First-principles data

[DFT-r2SCAN] HfPtSi (#62), crystal structure from r2SCAN, cell edges b, a, c in order of increasing length (remark: its Fermi surface is small, so slight doping could change this greatly): Fermi velocity averaged over the Fermi surface = 3.71 ×10⁵ m/s
[PBEsol on rescaled r2SCAN geometries] Mo (Im-3m), interstitial C, most stable site, C next to 6 Mo, C taken from CH4 with release of H2 (remark: the same calculation in r2SCAN missed its lab check on heats of solution): solution energy E_sol excluding zero-point energy = 2.62 eV, ΔE_sol (with r2SCAN ZPE correction) = 2.09 eV
[HSE06-D3(BJ)//r2SCAN+rVV10] GaN(0001) surface with spectator H adatoms away from the reaction site, reaction GaH(g) + NH2* → NH(GaH2)* (insertion in a surface bond) at a surface Ga atom, θ(H) = 3/4, H adsorbed on a neighbouring Ga atom, in-plane cell area 1.05 nm² (remark: not checked against measurements; the surface rearranged as it relaxed): activation energy with respect to the adsorbed reactant = 2.76 eV, apparent activation energy (TS relative to the separated reactants) = -0.35 eV, reverse barrier height E_b,rev = 1.82 eV
[r2SCAN+rVV10] tetragonal (P42/nmc) ZrO2 co-doped with 3.12 at.% Sc and 3.12 at.% Nb (cation basis), 0 GPa, Zr30ScNbO64 quasirandom supercell, single configuration: effective coordination of Sc atoms = 6.5, average bond length of Sc = 2.170 angstrom, effective coordination of Zr atoms = 6.7, average bond length of Zr = 2.154 angstrom, effective coordination of Nb atoms = 4.3, average bond length of Nb = 1.926 angstrom
[ωB97X-D3(BJ)] gaseous c-C5HF7⁺, doublet, cation of: 1,3,3,4,4,5,5-heptafluorocyclopentene: minimum C-C bond length = 1.417 angstrom, greatest internuclear distance between two C atoms bonded to each other = 1.570 angstrom, C-H bond distance = 1.098 angstrom, minimum C-F bond length = 1.263 angstrom, longest C-F bond = 1.341 angstrom
[rev-vdW-DF2//r2SCAN+rVV10] O3 on amorphous SiO2 with 2.1 trimethylsiloxy (OSiMe3) and 2.1 OH groups per nm², associative (non-dissociative) adsorption at 0.69 nm⁻² (remark: not checked against measurements; one small patch, and a learned potential made the glass; the surface is metastable, as it has a lower form; at best metastable, as a reacted form is lower in r2SCAN+rVV10): adsorption energy (negative if bound) = -0.22 eV
[r2SCAN+rVV10] initially clean amorphous HfO2 with 7.5 O atoms per nm² replaced by S, lateral cell area of 1.20 nm² (remark: a rebuilt layer, which a real surface needn't reach; one patch of a glass that a learned potential made; the slab may be too thin): mean QTAIM (Bader) atomic charge in the starting surface, surface Hf subsequently bonded to 1 added S = 2.68 e, mean Bader charge of surface Hf bonded to 1 added S, after modification = 2.61 e, avg. Hf-O back bond length, surface before modification, intact bonds, surface Hf with 1 added S = 2.105 angstrom, average length of the unbroken Hf–O back bonds after surface modification, for surface Hf atoms with 1 added S attached = 2.109 angstrom
[rev-vdW-DF2] Al/Co-terminated CoAl(110) with adsorbed CoH(PF2) (remark: some starts fell apart, so it may be short-lived): shortest Co–Al bond length between adsorbate and surface = 2.26 angstrom, shortest Co_ads–Co_surf distance = 2.52 angstrom, shortest P–Co bond length between adsorbate and surface = 2.15 angstrom, shortest P–Al bond length between adsorbate and surface = 2.64 angstrom, shortest H–Co bond length between adsorbate and surface = 1.62 angstrom, Co–P bond length in the adsorbate = 2.19 angstrom
[DD-RSH-CAM] 2H-MoS2, La_Mo center: minimum La–S interatomic distance in charge state -3 = 2.68 angstrom, off-centre displacement of the La atom at charge -3 = 0.03 angstrom
[LAK + Boltzmann transport with a constant mean free path] C15 YIr2 (Fd-3m), r2SCAN structure (remark: not checked against measurements): [ρ(B) − ρ(0)]/ρ(0) (orbital, B ⊥ J, mean of three axes, Bλ = 100 T nm) = 4.5 %, [ρ(B) − ρ(0)]/ρ(0) (orbital, B ⊥ J, mean of three axes, Bλ = 1000 T nm) = 95 %, three-axis-averaged longitudinal orbital magnetoresistance at Bλ = 100 T·nm = 1.3 %, three-axis-averaged longitudinal orbital magnetoresistance at Bλ = 1000 T·nm = 19 %
[DFT-r2SCAN] Ge-doped t-Hf0.5Zr0.5O2 (P42/nmc, 6.25% Ge on cation sites), coherent with the (111) plane of the polar phase at -1% biaxial strain, in its own most stable orientation, one SQS supercell (Hf15Zr15Ge2O64) (remark: not checked against measurements; the tetragonal cell is distorted, and is tetragonal only on average): shortest pseudocubic lattice parameter = 5.076 angstrom, intermediate-length cell edge in the pseudocubic setting = 5.107 angstrom, length of the longest pseudocubic cell edge = 5.246 angstrom
[DFT (LDA)] tetragonal (P42/nmc) ZrO2, clamped to the polar phase's (001) plane at +2% biaxial strain, in its own lowest orientation (remark: not checked against measurements; the tetragonal cell is distorted, and is tetragonal only on average): shortest pseudocubic lattice parameter = 5.093 angstrom, intermediate-length cell edge in the pseudocubic setting = 5.117 angstrom, length of the longest pseudocubic cell edge = 5.318 angstrom
[HSE06 (partly with r2SCAN force constants) + T-matrix and Boltzmann transport] ZnInGaO4 (R3m), Zr on Zn's site, ordered model, charge +2, no free-carrier scattering, 1e20 defects/cm³ (remark: the same calculation in r2SCAN missed its lab check on dopants that give free carriers; the real, disordered material conducts heat much less well): mean phonon-defect scattering rate τ⁻¹ at 0.5 THz from the mass perturbation V_M alone = 0.00076 ns⁻¹, mean phonon-defect scattering rate τ⁻¹ at 1 THz from the mass perturbation V_M alone = 0.013 ns⁻¹, mean phonon-defect scattering rate τ⁻¹ at 1.5 THz from the mass perturbation V_M alone = 0.081 ns⁻¹, mean phonon-defect scattering rate τ⁻¹ at 2 THz from the mass perturbation V_M alone = 0.38 ns⁻¹, mean phonon-defect scattering rate τ⁻¹ at 3 THz from the mass perturbation V_M alone = 5.4 ns⁻¹, mean phonon-defect scattering rate τ⁻¹ at 4 THz from the mass perturbation V_M alone = 16 ns⁻¹
[transition-state theory on r2SCAN+rVV10] hydrogenated amorphous silicon carbonitride (SiCN:H) with 21% H (modelled as Si46N32C26H28), one CH4 molecule, at one cell's bottleneck, in a ring of 7 Si, 5 C and 2 N atoms, centred 1.33 Å from the nearest atom of the undisturbed glass, closest contact H to H 1.50 Å (remark: not checked against measurements; the glass is a bond-switching model; bonds of the glass change; for the intact gas, which may also react with the glass; uncertain by an order of magnitude or more; a real film may be far more permeable): log10 of that cell's dilute-gas permeability in mol/(m s Pa) at 25 °C = -102.7, log10 of that cell's dilute-gas permeability in mol/(m s Pa) at 200 °C = -70.5, log10 of that cell's dilute-gas permeability in mol/(m s Pa) at 400 °C = -54.2
[ωB97M-V//ωB97X-D3(BJ)] gas-phase dissociation Se(OMe)2⁺ → Se(OMe)⁺ + OCH3 (remark: not checked against measurements): reaction energy for dissociation at 0 K = 2.87 eV
[r2SCAN+rVV10] TiN(111) with θ(O) = 1 at the next N sites and θ(H) = 1/3 on top of the O, reaction O-H* + RuCpEt(CO)2 → O-Ru(C5H5)(CO)2* + C2H6 (RuCpEt(CO)2 = dicarbonyl(cyclopentadienyl)(ethyl)ruthenium), lateral cell area: 0.93 nm² (remark: not checked against measurements): energy of the separated products relative to the separated reactants = -0.96 eV
[DFT-r2SCAN] antipolar orthorhombic (Pbca) ZrO2 with Ca on 3.12% of the cation sites and compensating vacancies on 1.56% of the O sites, clamped to the polar phase's (111) plane at +2% biaxial strain, in its own lowest orientation, one quasi-random Zr31CaO63 cell (remark: not checked against measurements): shortest pseudocubic lattice parameter = 5.109 angstrom, intermediate-length cell edge in the pseudocubic setting = 5.153 angstrom, length of the longest pseudocubic cell edge = 5.326 angstrom
[r2SCAN on HSE06 geometries] diamond-cubic Ge (#227), nearest-neighbor v_Ge–O_i pair, at the measured lattice, charge -1, spin 1/2, about Cs symmetry, nucleus: Ge with 4 Ge at 2.45 to 2.49 Å, 4.3 Å from the atom with the most spin (remark: probably depends on the cell's size; sensitive to the k-mesh): atomic spin population (Voronoi partitioning) = 0.035 electrons
[B2GP-PLYP-D3(BJ)//ωB97X-D3(BJ)] gaseous TiCl3(OMe), name: trichloro(methoxo)titanium (remark: not checked against measurements): vertical IE = 11.09 eV, adiabatic IP = 10.66 eV, vertical electron affinity = 1.25 eV, adiabatic electron affinity EA_ad = 1.99 eV, VDE of the anion = 2.53 eV
[LAK ΔSCF on r2SCAN geometries] amorphous In-Ga-Zn oxide (In:Ga:Zn = 5:1:3), O atom (of a hydroxyl; neighbours Zn at 2.04 Å (which has 4 O), In at 2.17 Å (5 O), In at 2.25 Å (6 O); H at 1.006 Å; 1.01 Å from the defect) at interstitial H (charge -1; as a hydroxyl; nearest metals Zn at 2.7 Å, In at 2.8 Å, In at 2.8 Å, In at 2.8 Å and Zn at 2.9 Å) (remark: a learned potential made the glass; it may ionize in a larger cell; metals trap two of the electrons, and in HSE06 such forms are almost never as stable as charge +1; includes a lasting rearrangement of the glass; without the cell's charged background, about 0.2 eV higher per unit of positive charge): O 1s core-level shift (CLS) from the mean O binding energy in the pristine film = 1.24 eV
[HSE06 on r2SCAN geometries] amorphous Ga2O3, Ga atom (bonded to 4 O; 3.76 Å from the defect) at an O vacancy holding one H (charge +1; as H on metal; the missing O was bonded to 3 Ga; nearest metals Ga at 1.7 Å, Ga at 1.8 Å, Ga at 2.4 Å, Ga at 3.0 Å and Ga at 3.1 Å) (remark: such values missed their lab check; a learned potential made the glass; includes a lasting rearrangement of the glass): quadrupole interaction constant C_Q of the ⁷¹Ga nucleus = 18.9 MHz
[r2SCAN-D4//ωB97X-D3(BJ)] gas-phase dissociative ionization e⁻ + SiF2(NEtMe) → SiF(NEtMe)⁺ + F + 2 e⁻ (remark: not checked against measurements): thermodynamic threshold (T = 0 K) = 13.23 eV
[harmonic transition-state theory on RPBE//rev-vdW-DF2] reaction 2 NH2* → NH3* + NH* on N-terminated ε-TaN(10-11): common logarithm of the rate constant of the forward reaction in s⁻¹ per site, at 200 °C and unit coverages = -0.4, common logarithm of the rate constant of the forward reaction in s⁻¹ per site, at 300 °C and unit coverages = 2.0, common logarithm of the rate constant of the forward reaction in s⁻¹ per site, at 400 °C and unit coverages = 3.6, common logarithm of the rate constant of the back reaction in s⁻¹ per site, at 300 °C and unit coverages = 5.1
[ωB97M-V//r2SCAN+rVV10] α-AlF3(01-12) at its fivefold site, ligand transfer F* + AlCl(CH3)2 → CH3* + AlFCl(CH3), which hands CH3 to a top Al atom (originally bonded to 5 F), 1.92 nm² cell (remark: not checked against measurements): reactant adsorption energy before reaction (negative means binding) = -2.14 eV, net reaction energy including product desorption, relative to the separated reactants = 0.84 eV, reaction energy with products still adsorbed, relative to the separated reactants = -1.95 eV, E_des of the gaseous product = 2.80 eV